crystal	symmetry	system	theory	remark	result
bare iridium (111) substrate	-	band of the C-C stretch of CH bonded to two C and Ir (mixed with the bend of CH bonded to two C and Ir; the 2nd highest in wavenumber of 3 such; one mode per cell) at the reacting site after the step RuCp2 → Ru(C5H5)* + C5H5*, computational cell 1.0 nm² in area	rev-vdW-DF2	the product may have lower forms	⟨d⟩ of the stretching bonds 1.484 Å
the aqueous equilibrium [Ce(C2H4NO2)2(H2O)5]⁺ + C2H4NO2⁻ ⇌ [Ce(C2H4NO2)3(H2O)3] + 2 H2O	-	ligand, in any protonation state: glycinate	r2SCAN-D4/SMD//B3LYP-D4 with 12 explicit outer waters	the same calculation in ωB97M-V/SMD missed its lab check; the method's mean absolute error on like measurements is 2.9 log units; Ce's f orbital was held fixed, which can move it by several kJ/mol	log stability constant (log₁₀ K) at 25 °C -0.5
HfZrO4 (hafnium zirconate)	Pc	pair made of W incorporated on the Hf sublattice and an interstitial H atom (W(Hf)–H(i)), total magnetic moment 1 μB for q = 0 and 2 μB for q = -1, metastable configuration at q = 0	DD-r2SCAN	-	configuration coordinate displacement ΔQ for the 0/-1 transition 2.19 amu^½ Å; peak atomic displacement for the 0/-1 charge-state pair 0.13 Å
substitutional Ge on Al sites at the (101)[010] symmetric tilt grain boundary of θ-phase CuAl2	-	most stable solute configuration, Γ = 1/0.92 atoms/nm²	DFT-r2SCAN	a lower structure of the clean boundary exists	r_min(Ge–Cu) measured from the solute 2.53 Å; r_min(Ge–Al) measured from the solute 2.55 Å; net Bader charge of the Ge solute -0.70 e; Ge solute Voronoi volume 16.0 Å^3
H diffusion along the Σ3 (110) twist grain boundary in bcc Mo	-	-	DFT-r2SCAN	this method missed its lab check	Q along [1-12] (formation + migration) 0.44 eV; Q along [1-1-1] (formation + migration) 0.45 eV; change in diffusion activation energy from bulk to boundary (direction of lowest activation energy) 0.27 eV; difference between grain-boundary and bulk activation energies plus segregation energy (lowest-barrier direction) -0.29 eV
Pd2Si (dipalladium silicide)	P-62m	interstitial B atom (B(i)), lowest-energy site, α-rhombohedral B reference	r2SCAN+rVV10 on rescaled r2SCAN geometries	not checked against measurements	solution energy E_sol excluding zero-point energy 1.00 eV
near-interfacial V_O defect with one S atom added, a-SiO2 on a-InGaZnO4	-	within non-crystalline SiO2, 1.6 Å from interface no. 1	HISS	one site in one model; not checked against measurements	passivation energy referenced to crystalline orthorhombic S8, negative when exothermic, with EF at mid-gap of amorphous InGaZnO4 1.65 eV; passivation reaction energy (negative if exothermic) from H2S, releasing H2, Fermi level at mid-gap of amorphous InGaZnO4 2.14 eV
MgO (magnesium monoxide)	-	pair made of N incorporated on the O sublattice and N incorporated on the O sublattice (NO–NO), +2 charge state, total spin 1, close to D2h	DFT-HSE06	-	total spin population on the Mg atoms 0.19 electrons; total spin population on the N atoms 1.69 electrons; total spin population on the O atoms 0.12 electrons
Te-substituted GaSb (F-43m, Sb-site dopant fraction 6.25%, dopant concentration 1.1×10²¹ cm⁻³)	-	periodically arranged neutral impurities, cell dimensions from r2SCAN+rVV10 for the undoped crystal, no spin-orbit interaction	TASK on r2SCAN geometries	not checked against measurements	free-electron count per dopant 1
reaction of WO(OH)2F2 with H2O to form WO(OH)3F and HF in the gas phase	-	-	ωB97X-D3(BJ)	-	entropy of activation at 298 K and 1 bar (singlet pathway, from separated reactants) -168.4 J/(mol K); ZPE(TS) − ΣZPE(isolated reactants) for the singlet path 3.0 kJ mol⁻¹
interstitially incorporated Pt in amorphous Ta50N32O18	-	relaxed from the largest voids, site-averaged	PBEsol on r2SCAN geometries	not checked against measurements; a learned potential made the glass; the glass settled further at some sites	heat of solution relative to bulk Pt 0.18 eV
gas-phase reaction SnMe3(O2CH) → SnMe3 + O2CH	-	-	a collision-limit estimate on CCSD(T)//PBE0-D3(BJ)	not checked against measurements; a large T1 diagnostic; the program warned about an electronic state	upper bound on log10(k∞/s⁻¹) at 200 °C -27.7; upper bound on log10(k∞/s⁻¹) at 300 °C -19.5; upper bound on log10(k∞/s⁻¹) at 400 °C -13.8